Simulation summary

Crystal & Space group & System & Functional & Result \\
\hline
Cd2ZnSSe2 & Cmc2_1 & uniaxial strain ∥ [100]: -1.2% & PET-OMat-S (machine-learned potential) & energy relative to the unstrained cell 0.648 meV/atom; uniaxial stress, positive in tension -0.654 GPa \\
Sr3MoO6 & P2_1/c & pressurized to 8 GPa & r2SCAN & longest distance from O to its first shell of neighbours 1.926 Å; change in volume -5.818 % \\